r²SCAN gives tetragonal Co3P4Y2 in P-4m2 a formation energy of -1.05 eV/atom. r²SCAN predicts that tetragonal MnSn4Tc in I422 has a formation energy of -0.03 eV/atom.